According to PBEsol on rescaled r²SCAN geometries, a freestanding 2.96 nm thick membrane with (101) surface orientation, made of molybdenum disilicide (I4/mmm, no. 139) (30 atomic layers, both faces Si-terminated and cut 0.99 Å above the next Mo layer, 300 K, current along [010]) (remark: not checked against measurements) has a ballistic conductance normalised to width of 10.3 G₀/nm, a specific ballistic conductance Gb/A of 0.269 ×10¹⁵ S/m², a ballistic conductance per unit area normalised by its bulk value of 2.29 and an electrical conductivity normalized to the bulk value for the same constant relaxation time of 1.58.

At the transition-state theory on rev-vdW-DF2//r²SCAN+rVV10 (no better than guessing on published processes) level, the initial uptake of tetrakis(tert-butoxo)hafnium after the inhibitor acetylacetone (enol) (100 Pa; a layer with a one-molecule gap in each cell wherever it stays) on pair of bare Cu(111) and, as its reference, amorphous HfO2 with 6.7 OH/nm² (precursor at 10 Pa) (remark: this method missed its lab check on sticking probabilities; first steps on ideal surfaces, not a film's selectivity; one patch of a glass that a learned potential made; the limits are for a further step that takes 1 s or no time; this approach missed its lab check on selectivity; uptake on Cu(111) may be too high; uptake on HfO2 is rough) shows a lower limit of log_10[R_uptake(Cu(111))/R_uptake(HfO2)] at 250 °C of 16.0 and an upper limit of the common logarithm of the uptake rate on Cu(111) divided by that on HfO2, 250 °C of 18.9.

According to r²SCAN-D4//ωB97X-D3(BJ), the gas-phase diatomic SeS dissociating to Se + S (remark: not checked against measurements) has an energy required to break the bond at T = 0 K of 4.14 eV.

According to DD-PBE0, the N_O defect in a-In-Ga-Zn-O with a cation ratio of In:Ga:Zn = 3:2:1 (at an O site originally bonded to Ga at 1.84 Å, In at 2.08 Å, In at 2.11 Å) (remark: a learned potential made the glass; not checked against measurements, and a related check on crystals missed; a single hole may be bound too weakly; one site in one model) has a (0/+1) donor level below the conduction band of 0.92 eV, a (-1/0) acceptor level below the conduction band of 0.55 eV, a (0/+1) donor level above the valence band of 2.41 eV and a (-1/0) acceptor level above the valence band of 2.77 eV.

At the rev-vdW-DF2//r²SCAN+rVV10 level, the reaction Ga(C2H5)* + F* + C2H6(g) → Ga(C2H5)2* + HF(g) at a top Ga atom (originally bonded to 3 F and 2 O) on (010) surface of fluorinated β-Ga2O3, 11.6 F atoms/nm² (1.37 nm² cell) (remark: not checked against measurements; a state may be metastable; the surface is metastable, as it has a lower form) shows a reaction energy for uptake of the ligand of 1.87 eV.

At the r²SCAN+rVV10 level, a free-standing Hf0.5Zr0.5O2 slab (parent phase: polar orthorhombic Pca21, orientation: (001), cation layers: 2) (polar axis c, Hf and Zr in alternate planes, 1×2 cell, with 1 × (O²⁻ added on the positive face and O²⁻ taken off on the negative face) per 53 Å² cell, faces named by its polarization as cut) (remark: not checked against measurements; the film left that phase as it relaxed, and what it became depends on the search) shows a ⟨M–O⟩ bond length of 2-coordinated O at the negative polar (P⁻) termination of 1.96 Å, an avg. O Bader charge (bound to 2 cations, negative polar face) of -1.21 e, a ⟨M–O⟩ bond length of 4-coordinated O at the negative polar (P⁻) termination of 2.21 Å and an avg. O Bader charge (bound to 4 cations, negative polar face) of -1.37 e.

According to rev-vdW-DF2, the reaction CF2O* → CF2* + O* on Mo(110) has a length of the breaking O-C bond in the transition state of 1.76 Å, a TS imaginary mode frequency with a frozen slab (absolute value) of 415 1/cm, a q_ads(TS), net Bader charge of -1.24 e and a ZPE difference between transition state and initial state of -0.03 eV.

At the ωB97M-V//PBE0-D3(BJ) level, the gas-phase reaction Y(acac)3 + H2O → Y(OH)(acac)2 + Hacac (acac: acetylacetonato) (remark: not checked against measurements) shows a reaction enthalpy at 298 K of 93.3 kJ mol⁻¹, a Gibbs free energy change of the reaction at 298 K and 1 bar of 77 kJ mol⁻¹, a Gibbs free energy change of the reaction at 500 K and 1 bar of 65 kJ mol⁻¹ and a Gibbs free energy change of the reaction at 700 K and 1 bar of 52 kJ mol⁻¹.